Computed values

LaNi<sub>4</sub>Si (space group No. 65) / LAK (remark: doubtful: it includes the strain energy of another functional's geometry) / E<sub>f</sub>: -0.40 eV/atom
Hg<sub>3</sub>CdSe<sub>2</sub>Te<sub>2</sub> (space group No. 160) / PET-MAD-S 1.6 (machine-learned potential) / bulk modulus B<sub>0</sub>: 42 GPa
Cs<sub>2</sub>LiAlCl<sub>6</sub> (space group No. 225), at 1 gigapascals / PBEsol (remark: without LO-TO splitting) / highest phonon wavenumber at q = 0 (without LO–TO splitting): 346 cm^-1
NbIrSi2 (space group Pmc21) / PBEsol+DMFT / largest long-lived d-shell local moment in the paramagnetic state: 0.083 Bohr magnetons / highest instantaneous on-site magnetic moment of the d electrons: 1.695 Bohr magnetons / quasiparticle mass enhancement: 1.066
BaAgO<sub>2</sub> (space group No. 123) / HSE06 / mean atomic volume: 16.7 Å^3/atom
In<sub>2</sub>Al<sub>3</sub>As<sub>3</sub>P<sub>2</sub> (space group No. 44), at 8 gigapascals / PBEsol (remark: without LO-TO splitting) / highest phonon wavenumber at q = 0 (without LO–TO splitting): 452 cm^-1
FrK<sub>3</sub>Br<sub>4</sub> (space group No. 65) / PBEsol / Hill shear modulus: 6.99 GPa / VRH Young's modulus: 18.02 GPa / Poisson's ratio (Voigt–Reuss–Hill average): 0.289 / longitudinal sound velocity v<sub>l</sub> (polycrystalline): 2.587 km/s / speed of sound (shear waves, polycrystal): 1.410 km/s
InAl3P3Sb (space group P3m1) / rVV10 / theoretical minimum vertical band gap: 0.251 eV
Rh2Cu3 (space group I4/mmm) / r2SCAN (remark: doubtful) / net magnetic moment μ: 0.34 Bohr magnetons per atom
Fe<sub>2</sub>SiGe (space group No. 123) / rVV10 / density of states within about 0.4 eV of the Fermi energy: 0.601 states/eV per atom / frequency of the highest optical mode at Γ in the computed cell: 332.8 cm^-1 / ΔH<sub>mix</sub> relative to FeSi (Pm-3m) and FeGe (Pm-3m): 48.80 meV atom⁻¹
Hf<sub>3</sub>Si<sub>2</sub> (space group No. 127), -1% (110) biaxial strain / r2SCAN / min. optical phonon freq. at Γ (imag. as negative): 101.0 cm^-1
GaAl<sub>3</sub>P<sub>2</sub>Bi<sub>2</sub> (space group No. 160), (0001) plane strained biaxially by +1.5%, remaining dimensions unchanged / MACE-MPA-0 (machine-learned potential) (remark: without LO-TO splitting) / highest phonon wavenumber at q = 0 (without LO–TO splitting): 400 cm^-1